Calculated properties

Calculations on AuCu3-type LuPt3 with PBE yield a density of states within about 0.2 eV of the Fermi energy of 0.703 states/eV per atom and a mean Fermi velocity ⟨vF⟩ of 3.852 10⁵ m/s.
With PBEsol, we obtain for MoAl [Cmmm, no. 65] (+4.5% axial strain in the [100] direction) a density of states within about 0.2 eV of the Fermi energy of 0.642 states/eV per atom and a uniaxial stress σ (positive in tension) of 6.375 GPa.
With PBE, we obtain for Cd2MoSiO6 [Fm-3m, no. 225] a density of states within about 0.2 eV of the Fermi energy of 0.317 states/eV per atom, a near-EF spin polarization of 75.79 % and a highest spin moment of any atom of 1.259 μ_B.
With PBEsol, we obtain for TaTiC2 [P4/mmm, no. 123] (+1.6% axial strain in the [100] direction) a density of states within about 0.2 eV of the Fermi energy of 0.298 states/eV per atom, a mean Fermi velocity ⟨vF⟩ of 6.946 10⁵ m/s, a strain energy of 3.940 meV per atom and a uniaxial stress σ (positive in tension) of 7.852 GPa.